Computed values

## ScNiP (Pnma), (001) surface, 3.5 Å film
WC results
electronic DOS in a window of about ±0.2 eV centered on the Fermi energy: 0.729 states/eV per atom

## cubic PtPS (No. 198), (110) slab, 8.2 Å thick layer
PBEsol results
electronic DOS in a window of about ±0.2 eV centered on the Fermi energy: 0.320 states/eV per atom

## lanthanum aluminum germanide (LaAlGe), thin film exposing the (110) face, thickness ~8 Å, Zn replacing the outermost Al atoms
PBEsol results
work function: 3.4 eV

## rhombohedral Ga₃AlP₂Sb₂ (No. 160), Zn substituting for Ga (site 1 of 3), 1/12 substitution
SOGGA results
electronic DOS in a window of about ±0.4 eV centered on the Fermi energy: 0.111 states/eV per atom

## monoclinic Bi₃AsS₆ (No. 8)
PBEsol results
lattice parameter a: 19.14 Å
lattice constant b: 10.83 Å
cell length c: 13.53 Å

## trigonal HfTi₂TaN₄ (No. 156), Zr substituting for Ta (site 1 of 2), 25% Zr doping
MS1 results
electronic DOS in a window of about ±0.4 eV centered on the Fermi energy: 0.346 states/eV per atom

## monoclinic Ta₂PdS₆ (No. 12), Zr substituting for Ta, 1/6 substitution
MS1 results
electronic DOS in a window of about ±0.4 eV centered on the Fermi energy: 0.216 states/eV per atom

## trigonal Pd₂Te₃ (No. 164)
HSE06 results
remark: doubtful: it includes the strain energy of another functional's geometry
enthalpy of formation: -0.4 eV atom⁻¹